First-principles data

Formula, Symmetry, Method, Remark, Result
Co4AuGa5, P4/mmm, r2SCAN, elastically unstable, C11 227 GPa; C12 126 GPa; C13 136 GPa; C33 203 GPa; C44 -8.6 GPa; C66 90.5 GPa
Sr6GaN5, P63/mcm, r2SCAN, -, C11 124 GPa; C12 49.6 GPa; C13 29.5 GPa; C33 134 GPa; C44 19.7 GPa